Relaxed structures from a DFT study of atomic Cl adsorbed on Ni-terminated δ-Ni2Si(100) (axes b < a < c) precovered with 2.9 CH2CHCH2 per nm²

They can include metastable forms and reference structures, such as a clean host or a free molecule. Learned potentials proposed many of the starting structures, and made any amorphous part.

A slab (C9ClH15Ni48Si24), relaxed in rev-vdW-DF2 with the first 32 atoms held:
97
Lattice="10.2355 0 0 -0.551 10.2207 0 0 0 22.5" pbc="T T F"
Ni 0.311 1.679 6
Ni 7.85 4.234 6
Ni 5.154 6.789 6
Ni 2.457 9.344 6
Ni 4.737 0.949 6.646
Ni 2.041 3.504 6.646
Ni 9.58 6.059 6.646
Ni 6.883 8.614 6.646
Si 9.008 0.055 6.872
Si 6.311 2.61 6.872
Si 3.615 5.165 6.872
Si 0.918 7.72 6.872
Si 2.542 1.332 7.232
Si -0.155 3.887 7.232
Si 7.384 6.443 7.232
Si 4.687 8.998 7.232
Ni 8.507 2.226 7.459
Ni 5.81 4.782 7.459
Ni 3.114 7.337 7.459
Ni 0.417 9.892 7.459
Ni 6.777 0.401 8.104
Ni 4.081 2.956 8.104
Ni 1.384 5.511 8.104
Ni 8.923 8.067 8.104
Ni 0.762 2.154 8.508
Ni 8.3 4.709 8.508
Ni 5.604 7.264 8.508
Ni 2.907 9.819 8.508
Ni 9.268 0.329 9.154
Ni 6.571 2.884 9.154
Ni 3.874 5.439 9.154
Ni 1.178 7.994 9.154
Si 9.829 6.324 9.236
Si 2.299 3.765 9.34
Si 4.995 1.213 9.353
Si 7.131 8.895 9.351
Si 6.053 5.045 9.743
Si 8.74 2.456 9.799
Si 3.349 7.593 9.758
Si 0.65 10.139 9.786
Ni 2.796 1.599 9.932
Ni 0.073 4.119 9.902
Ni 7.626 6.71 9.885
Ni 4.921 9.245 9.976
Ni 1.775 5.898 10.499
Ni 7.199 0.811 10.58
Ni 4.548 3.442 10.612
Ni 9.3 8.569 10.62
Ni 0.428 1.727 11.018
Ni 5.203 6.792 11.041
Ni 2.506 9.459 11.027
Ni 7.816 4.273 11.067
Ni 9.548 6.023 11.421
Ni 4.74 0.95 11.608
Ni 2.033 3.505 11.598
Ni 6.827 8.602 11.602
Si 0.854 7.705 11.937
Si 6.311 2.602 12.039
Si 3.548 5.151 12.068
Ni 3.054 7.324 12.08
Ni 8.564 2.197 12.187
Si -0.153 3.894 12.234
Si 7.362 6.434 12.183
Si 2.6 1.367 12.338
Ni 0.373 9.878 12.332
Si 8.372 10.147 12.275
Si 4.639 8.979 12.386
Ni 5.786 4.797 12.526
Ni 1.275 5.619 12.905
Ni 6.8 0.526 12.982
Ni 4.093 3.024 13.004
Ni 8.952 7.885 12.997
Cl 1.793 0.424 14.332
C 4.674 8.878 14.362
C 5.605 4.855 14.54
H 5.363 8.062 14.625
C 5.738 0.009 14.718
H 4.969 0.775 14.844
C 5.025 3.562 14.845
H 4.969 5.723 14.759
H 8.886 5.755 14.753
C 0.767 6.191 14.755
C 9.603 6.584 14.791
H 3.667 8.685 14.759
H 6.639 4.981 14.884
C 7.064 0.326 15.011
C 3.655 3.282 14.984
C 9.088 7.867 15.024
H 5.739 2.762 15.06
H 2.94 4.105 15.064
H 1.464 6.976 15.08
H 7.252 9.763 15.175
H 0.945 5.233 15.27
H 9.758 8.672 15.341
H 7.315 1.303 15.431
H 3.34 2.34 15.432
H 8.052 7.933 15.366

A slab (C9ClH15Ni48Si24), relaxed in rev-vdW-DF2 with the first 32 atoms held:
97
Lattice="10.2355 0 0 -0.551 10.2207 0 0 0 22.5" pbc="T T F"
Ni 0.311 1.679 6
Ni 7.85 4.234 6
Ni 5.154 6.789 6
Ni 2.457 9.344 6
Ni 4.737 0.949 6.646
Ni 2.041 3.504 6.646
Ni 9.58 6.059 6.646
Ni 6.883 8.614 6.646
Si 9.008 0.055 6.872
Si 6.311 2.61 6.872
Si 3.615 5.165 6.872
Si 0.918 7.72 6.872
Si 2.542 1.332 7.232
Si -0.155 3.887 7.232
Si 7.384 6.443 7.232
Si 4.687 8.998 7.232
Ni 8.507 2.226 7.459
Ni 5.81 4.782 7.459
Ni 3.114 7.337 7.459
Ni 0.417 9.892 7.459
Ni 6.777 0.401 8.104
Ni 4.081 2.956 8.104
Ni 1.384 5.511 8.104
Ni 8.923 8.067 8.104
Ni 0.762 2.154 8.508
Ni 8.3 4.709 8.508
Ni 5.604 7.264 8.508
Ni 2.907 9.819 8.508
Ni 9.268 0.329 9.154
Ni 6.571 2.884 9.154
Ni 3.874 5.439 9.154
Ni 1.178 7.994 9.154
Si 4.986 1.224 9.341
Si 9.833 6.321 9.253
Si 7.138 8.882 9.306
Si 2.303 3.769 9.358
Si 8.741 2.479 9.757
Si 6.056 5.033 9.752
Si 3.349 7.586 9.776
Si 0.66 10.156 9.773
Ni 0.082 4.122 9.904
Ni 7.624 6.694 9.893
Ni 4.933 9.255 9.916
Ni 2.786 1.599 9.955
Ni 9.361 8.52 10.548
Ni 7.213 0.869 10.595
Ni 4.524 3.46 10.616
Ni 1.797 5.916 10.56
Ni 0.309 1.721 11.041
Ni 5.195 6.774 11.046
Ni 2.507 9.44 11.02
Ni 7.804 4.185 11.111
Ni 9.532 5.991 11.44
Ni 6.871 8.567 11.532
Ni 4.742 0.941 11.585
Ni 2.008 3.474 11.616
Si 0.885 7.667 11.931
Si 8.418 10.199 11.95
Si 6.284 2.568 12.042
Si 3.512 5.134 12.103
Si -0.184 3.863 12.221
Si 7.335 6.384 12.194
Ni 3.106 7.35 12.181
Si 4.692 9 12.249
Si 2.568 1.34 12.341
Ni 0.377 9.844 12.286
Ni 8.493 2.156 12.527
Ni 5.744 4.774 12.535
Ni 8.926 7.861 12.896
Ni 6.794 0.33 12.99
Ni 4.092 2.951 12.999
Ni 1.279 5.578 12.978
Cl 1.666 0.349 14.335
C 8.438 1.847 14.547
C 5.504 4.857 14.556
C 9.33 7.036 14.666
C 7.898 0.518 14.77
H 9.509 1.927 14.772
C 5.077 3.501 14.827
H 4.78 5.655 14.763
C 0.522 6.745 14.768
H 1.184 7.617 14.82
H 8.098 9.941 14.803
H 7.854 2.693 14.93
H 6.513 5.094 14.917
H 8.693 6.176 14.914
C 6.562 0.136 15.001
H 5.891 2.791 14.986
C 3.774 3.001 14.998
C 1.093 5.487 15.005
H 2.928 3.67 15.154
H 9.042 7.93 15.25
H 5.797 0.859 15.291
H 0.459 4.644 15.293
H 5.818 9.33 15.319
H 3.653 1.992 15.395
H 2.121 5.465 15.375

A slab (C9ClH15Ni48Si24), relaxed in rev-vdW-DF2 with the first 32 atoms held:
97
Lattice="10.2355 0 0 -0.551 10.2207 0 0 0 22.5" pbc="T T F"
Ni 0.311 1.679 6
Ni 7.85 4.234 6
Ni 5.154 6.789 6
Ni 2.457 9.344 6
Ni 4.737 0.949 6.646
Ni 2.041 3.504 6.646
Ni 9.58 6.059 6.646
Ni 6.883 8.614 6.646
Si 9.008 0.055 6.872
Si 6.311 2.61 6.872
Si 3.615 5.165 6.872
Si 0.918 7.72 6.872
Si 2.542 1.332 7.232
Si -0.155 3.887 7.232
Si 7.384 6.443 7.232
Si 4.687 8.998 7.232
Ni 8.507 2.226 7.459
Ni 5.81 4.782 7.459
Ni 3.114 7.337 7.459
Ni 0.417 9.892 7.459
Ni 6.777 0.401 8.104
Ni 4.081 2.956 8.104
Ni 1.384 5.511 8.104
Ni 8.923 8.067 8.104
Ni 0.762 2.154 8.508
Ni 8.3 4.709 8.508
Ni 5.604 7.264 8.508
Ni 2.907 9.819 8.508
Ni 9.268 0.329 9.154
Ni 6.571 2.884 9.154
Ni 3.874 5.439 9.154
Ni 1.178 7.994 9.154
Si 4.985 1.222 9.348
Si 2.293 3.755 9.293
Si 9.812 6.326 9.305
Si 7.14 8.873 9.351
Si 8.753 2.484 9.746
Si 3.38 7.612 9.716
Si 0.664 10.149 9.744
Si 6.053 5.035 9.756
Ni 0.094 4.153 9.898
Ni 4.955 9.28 9.929
Ni 2.766 1.572 9.987
Ni 7.599 6.674 10.014
Ni 4.481 3.377 10.537
Ni 1.84 5.987 10.535
Ni 9.313 8.48 10.523
Ni 7.23 0.894 10.618
Ni 0.322 1.787 11.05
Ni 7.96 4.211 11.08
Ni 5.125 6.919 11.076
Ni 2.594 9.318 11.061
Ni 2.046 3.526 11.533
Ni 9.582 6.059 11.55
Ni 4.701 0.988 11.604
Ni 6.909 8.613 11.616
Si 0.961 7.695 11.94
Si 9.005 0.032 12.026
Si 3.599 5.206 11.963
Ni 0.455 9.904 12.035
Si 6.287 2.603 12.063
Ni 5.83 4.817 12.07
Si -0.124 3.912 12.235
Si 4.712 9.042 12.278
Si 2.531 1.361 12.384
Si 7.393 6.461 12.416
Ni 8.535 2.198 12.55
Ni 3.147 7.377 12.64
Ni 4.106 3.146 12.945
Ni 1.421 5.551 12.937
Ni 9.132 8.133 12.925
Ni 6.761 0.434 12.998
C 2.414 1.369 14.348
C 7.455 6.484 14.393
C 8.668 1.795 14.554
C 2.862 2.761 14.638
H 2.083 3.53 14.636
H 3.103 0.595 14.719
H 9.403 1.003 14.737
H 1.389 1.16 14.685
H 9.615 6.2 14.669
Cl 2.403 6.599 14.687
C 8.84 6.972 14.657
H 6.662 7.169 14.729
C 7.284 1.476 14.806
H 7.272 5.472 14.785
H 6.643 2.354 14.921
H 8.991 2.778 14.917
C 6.684 0.21 14.994
C 4.149 3.122 15.011
C 9.227 8.272 14.972
H 6.733 9.555 15.244
H 4.843 2.344 15.332
H 0.027 8.449 15.274
H 8.498 9.021 15.281
H 5.658 0.179 15.371
H 4.345 4.139 15.36

A slab (C9ClH15Ni48Si24), relaxed in rev-vdW-DF2 with the first 32 atoms held:
97
Lattice="10.2355 0 0 -0.551 10.2207 0 0 0 22.5" pbc="T T F"
Ni 0.311 1.679 6
Ni 7.85 4.234 6
Ni 5.154 6.789 6
Ni 2.457 9.344 6
Ni 4.737 0.949 6.646
Ni 2.041 3.504 6.646
Ni 9.58 6.059 6.646
Ni 6.883 8.614 6.646
Si 9.008 0.055 6.872
Si 6.311 2.61 6.872
Si 3.615 5.165 6.872
Si 0.918 7.72 6.872
Si 2.542 1.332 7.232
Si -0.155 3.887 7.232
Si 7.384 6.443 7.232
Si 4.687 8.998 7.232
Ni 8.507 2.226 7.459
Ni 5.81 4.782 7.459
Ni 3.114 7.337 7.459
Ni 0.417 9.892 7.459
Ni 6.777 0.401 8.104
Ni 4.081 2.956 8.104
Ni 1.384 5.511 8.104
Ni 8.923 8.067 8.104
Ni 0.762 2.154 8.508
Ni 8.3 4.709 8.508
Ni 5.604 7.264 8.508
Ni 2.907 9.819 8.508
Ni 9.268 0.329 9.154
Ni 6.571 2.884 9.154
Ni 3.874 5.439 9.154
Ni 1.178 7.994 9.154
Si 4.988 1.212 9.236
Si 2.291 3.782 9.341
Si 9.841 6.324 9.349
Si 7.139 8.883 9.316
Si 8.752 2.485 9.774
Si 6.044 5.031 9.784
Si 3.353 7.6 9.751
Si 0.65 10.14 9.759
Ni 2.765 1.581 9.881
Ni 0.096 4.146 9.949
Ni 7.628 6.701 9.925
Ni 4.931 9.249 9.9
Ni 7.212 0.86 10.548
Ni 4.469 3.382 10.559
Ni 1.865 5.982 10.613
Ni 9.363 8.531 10.603
Ni 0.337 1.686 11.035
Ni 7.933 4.293 11.018
Ni 5.122 6.827 11.068
Ni 2.401 9.31 11.105
Ni 4.676 0.903 11.417
Ni 6.84 8.594 11.547
Ni 2.016 3.453 11.586
Ni 9.589 6.046 11.599
Si 8.914 0.007 12.012
Si 6.255 2.566 11.958
Si 0.878 7.686 12.04
Si 3.59 5.065 12.072
Si 2.503 1.29 12.182
Ni 5.814 4.764 12.208
Si 4.623 8.966 12.196
Ni 8.46 2.195 12.288
Si -0.131 3.912 12.343
Si 7.389 6.436 12.255
Ni 3.084 7.3 12.54
Ni 0.337 9.882 12.516
Ni 6.594 0.412 12.899
Ni 4.141 2.81 12.964
Ni 1.423 5.488 12.995
Ni 8.861 8.074 12.999
Cl 9.149 3.036 14.316
C 0.02 9.905 14.531
C 2.944 7.297 14.569
H 10.187 0.574 14.7
C 5.976 0.917 14.729
H 3.81 0.804 14.777
C 4.647 1.513 14.772
H 3.393 5.221 14.838
C 2.554 5.921 14.786
H 3.974 7.525 14.868
H 2.232 8.075 14.862
C 9.658 8.627 14.861
H 1.047 10.028 14.901
C 4.348 2.864 14.99
C 1.273 5.375 15.003
C 8.286 8.334 14.951
H 7.552 9.143 14.979
H 6.773 1.592 15.078
H 0.12 7.833 15.138
H 5.453 10.162 15.24
H 3.34 3.119 15.331
H 5.15 3.548 15.282
H 1.209 4.337 15.333
H 0.422 5.996 15.291
H 7.976 7.391 15.404
